Simulation summary

We ran r2SCAN on K2MgGeSe2S2 (C2) and found that its largest normal-mode wavenumber at the simulation cell's Brillouin-zone center is 379.6 cm-1 and its ΔE_mix vs. I-42m K2MgGeSe4 and I-42m K2MgGeS4 is 5.341 meV atom⁻¹.

We ran PBEsol on cubic BaSnO3 and found that its largest normal-mode wavenumber at the simulation cell's Brillouin-zone center is 743.0 cm-1.

We ran r2SCAN+D3(BJ)-ATM on BaSrSe2O8 (P-3m1) and found that its largest normal-mode wavenumber at the simulation cell's Brillouin-zone center is 922.4 cm-1.

We ran r2SCAN on MgS2 (Pa-3) and found that its largest normal-mode wavenumber at the simulation cell's Brillouin-zone center is 498.8 cm-1.

We ran HSE06 on ZnNi5V4O16 (C2/m) and found that its largest normal-mode wavenumber at the simulation cell's Brillouin-zone center is 929.7 cm-1, its maximum spin magnetic moment on a single atom is 1.736 μ_B and its ΔE_mix vs. Cmce Zn3V2O8 and Cmce Ni3V2O8 is 0.633 meV atom⁻¹.

When Sc3ZnC (Pm-3m) is calculated with SevenNet-0 (machine-learned potential), the largest normal-mode wavenumber at the simulation cell's Brillouin-zone center is 593.2 cm-1.

When Au2MnGeSe4 (I-42m) is calculated with PET-OMat-S (machine-learned potential), the largest normal-mode wavenumber at the simulation cell's Brillouin-zone center is 215.1 cm-1.

We ran PBEsol+D4 on zinc-blende CdS and found that its largest normal-mode wavenumber at the simulation cell's Brillouin-zone center is 292.8 cm-1.

We ran r2SCAN+D3(BJ) on Hf2TiSe6 (C2/m) and found that its largest normal-mode wavenumber at the simulation cell's Brillouin-zone center is 268.7 cm-1.

We ran r2SCAN on CaCd4Se4Te (Cm) and found that its largest normal-mode wavenumber at the simulation cell's Brillouin-zone center is 203.3 cm-1.

When HfTaPdSi2 (Cm) is calculated with MACE-MPA-0 (machine-learned potential), the largest normal-mode wavenumber at the simulation cell's Brillouin-zone center is 443.3 cm-1 and the ΔE_mix vs. Immm Hf2PdSi2 and Immm Ta2PdSi2 is 16.70 meV atom⁻¹.

When BaAg2SiS4 (I-42m) is calculated with optB88-vdW, the largest normal-mode wavenumber at the simulation cell's Brillouin-zone center is 488.3 cm-1.

We ran PBEsol on CuCdGaSe3 (Cm) and found that its largest normal-mode wavenumber at the simulation cell's Brillouin-zone center is 257.0 cm-1.

We ran PBEsol on HfTiRh2As2 (P-4m2) and found that its largest normal-mode wavenumber at the simulation cell's Brillouin-zone center is 270.4 cm-1 and its ΔE_mix vs. F-43m TiRhAs and F-43m HfRhAs is 8.770 meV atom⁻¹.

We ran rigid-ion Morse (force field) on CaTiSnO5 (C2/c) and found that its largest normal-mode wavenumber at the simulation cell's Brillouin-zone center is 859.2 cm-1.

When Mg2In2I3BrCl2 (Fmmm) is calculated with HSE06, the largest normal-mode wavenumber at the simulation cell's Brillouin-zone center is 331.7 cm-1.

When Sc4HfTiIn6 (I4/mmm) is calculated with PBEsol (remark: doubtful: the cells may be in different spin or electronic states, so their differences needn't come from the stated change), the largest normal-mode wavenumber at the simulation cell's Brillouin-zone center is 250.0 cm-1 and the ΔE_mix vs. P4/mmm Sc2HfIn3 and P4/mmm Sc2TiIn3 is -0.166 meV atom⁻¹.

We ran rVV10 on HfVI6 (C2/m) (+1.5% biaxial strain in the (0001) plane, other dimensions held) and found that its largest normal-mode wavenumber at the simulation cell's Brillouin-zone center is 202.1 cm-1, its maximum spin magnetic moment on a single atom is 2.501 μ_B, its strain-induced change in total energy is 1.692 meV atom⁻¹ and its average in-plane stress (σxx + σyy)/2 (tensile > 0) is 0.462 GPa.

When AgAuAl2Se4 (I-4) is calculated with PET-OMAD-S (machine-learned potential), the largest normal-mode wavenumber at the simulation cell's Brillouin-zone center is 342.2 cm-1.

When Ba2CuO2Cl (R-3m) is calculated with SevenNet-0 (machine-learned potential), the largest normal-mode wavenumber at the simulation cell's Brillouin-zone center is 623.2 cm-1.

We ran rev-vdW-DF2 on 1T-HfS2 (P-3m1) and found that its largest normal-mode wavenumber at the simulation cell's Brillouin-zone center is 328.3 cm-1.

When ZnCd3Se4 (Amm2) is calculated with r2SCAN, the largest normal-mode wavenumber at the simulation cell's Brillouin-zone center is 204.0 cm-1 and the ΔE_mix vs. P42/mnm CdSe and P42/mnm ZnSe is 13.42 meV atom⁻¹.

When CsAsO3 (Pmmn) is calculated with r2SCAN, the largest normal-mode wavenumber at the simulation cell's Brillouin-zone center is 945.7 cm-1.

We ran PET-OMat-S (machine-learned potential) on HfTiSi2S8 (I-4m2) and found that its largest normal-mode wavenumber at the simulation cell's Brillouin-zone center is 576.7 cm-1.

When CaPbF4 (P4/mmm) is calculated with PET-MAD-S 1.6 (machine-learned potential), the largest normal-mode wavenumber at the simulation cell's Brillouin-zone center is 359.5 cm-1 and the ΔE_mix vs. Fm-3m CaF2 and Fm-3m PbF2 is 21.13 meV atom⁻¹.

When MgCdInBi (Pmmm) is calculated with SevenNet-0 (machine-learned potential), the largest normal-mode wavenumber at the simulation cell's Brillouin-zone center is 137.7 cm-1.

When InTi3Ag2 (P4/mmm) is calculated with SevenNet-0 (machine-learned potential), the largest normal-mode wavenumber at the simulation cell's Brillouin-zone center is 217.2 cm-1.

We ran PBEsol on antifluorite Li2Te (Fm-3m) and found that its largest normal-mode wavenumber at the simulation cell's Brillouin-zone center is 398.5 cm-1.

When Zr2Sb (P4/nmm) is calculated with PET-OMAD-S (machine-learned potential), the largest normal-mode wavenumber at the simulation cell's Brillouin-zone center is 259.2 cm-1.

When Y2BiSbS6 (Pm) is calculated with r2SCAN, the largest normal-mode wavenumber at the simulation cell's Brillouin-zone center is 331.1 cm-1 and the ΔE_mix vs. P21/m YSbS3 and P21/m YBiS3 is -0.589 meV atom⁻¹.

Measurements on TiN (Fm-3m) find a Poisson's ratio of 0.25, a longitudinal speed of sound of 9.4 km/s (Brillouin scattering), a transverse speed of sound of 5.72 km/s (Brillouin scattering) and a Debye temperature of 650 K. We ran LDA on rock-salt TiN (Fm-3m) and found that its largest normal-mode wavenumber at the simulation cell's Brillouin-zone center is 580.5 cm-1, its Voigt-Reuss-Hill Poisson ratio ν_VRH is 0.224, its speed of sound (longitudinal, polycrystalline) is 10.38 km s⁻¹, its transverse acoustic velocity vT in polycrystalline form is 6.191 km s⁻¹ and its elastic Debye temperature θD is 977.0 K.

When MnZn3Te4 (P-42m) (-0.8% biaxial strain in the (110) plane) is calculated with r2SCAN, the largest normal-mode wavenumber at the simulation cell's Brillouin-zone center is 211.4 cm-1, the maximum spin magnetic moment on a single atom is 4.464 μ_B, the strain-induced change in total energy is 1.017 meV atom⁻¹ and the average in-plane stress (σxx + σyy)/2 (tensile > 0) is -0.695 GPa.